Computed values

crystal & space group & method & electrons per atom (filled shells, Ni 3d) & band centre from the Fermi level (filled shells, Ni 3d) [eV] & electrons per atom (filled shells, Ag 4d) & band centre from the Fermi level (filled shells, Ag 4d) [eV] & electrons per atom (filled shells, O 2p) & band centre from the Fermi level (filled shells, O 2p) [eV] \\
\hline
Ni$_{3}$AgO & No. 221 & r²SCAN & 8.8 & -1.57 & 9.8 & -4.89 & 5.0 & -8.07 \\